Simulation summary

| crystal | symmetry | case | functional | result | measured |
|---|---|---|---|---|---|
| CuAu-ordered GaP$_{0.5}$As$_{0.5}$ | P$\bar{4}$m2 | - | HSE06@PBE | computed direct band gap 2.053 eV | GaP0.5As0.5 (alloy, F-43m): smallest direct gap = 2.04 eV (polycrystal, 1e+17 carriers per cm³, 300 K, electroreflectance) |
| HfTi3N4 | R-3m | +2% uniaxial strain along [0001] | SCAN | density of states within about 0.2 eV of the Fermi energy 0.372 states/eV per atom | - |